compound & symmetry & functional & result \\
\hline
KSe3Ta & P21/c, monoclinic & r²SCAN & total magnetic moment per atom 0.00 Bohr magnetons per atom \\
Cd2Co2Hf4In3 & P2/m, monoclinic & r²SCAN & enthalpy of formation -0.26 eV per atom \\
AsGaGeSe & P-3m1, trigonal & HSE06 & theoretical energy gap 1.05 eV \\
MgWRh6 & Fm-3m & r²SCAN & volume 14.1 Å³/atom \\
MnN2Na2 & I-4, tetragonal & r2SCAN+rVV10 & enthalpy of formation -0.23 eV per atom \\
CoF4 & P21/c & r²SCAN & volume 12.2 Å³/atom \\
Ba2Zr2Fe2As4O & I4/mmm & r²SCAN & total magnetic moment per atom 0.00 Bohr magnetons per atom \\
Hf4Nb2O13 & P-1, triclinic & GGA-PBE & enthalpy of formation -2.99 eV per atom \\